Computed values

LiTlCl4 [C2/m] by TASK (remark: doubtful) -> harmonic average of the effective mass of holes over crystal directions 4.830 mₑ
Zr2AgAl2 [P4/mbm], (100) surface, 16.6 Å film by r2SCAN -> density of states within about 0.2 eV of the Fermi energy 0.507 states/eV per atom